MS2 gives cubic SrHfO3 (Pm-3m) (remark: doubtful: it includes the strain energy of another functional's geometry) an energy relative to the P4/mbm structure of 18.22 meV/atom. PBEsol+D3 predicts that BaKI3 (Pnma, no. 62) (remark: doubtful: it includes the strain energy of another functional's geometry) has an energy relative to the P4/mbm structure of -67.54 meV/atom.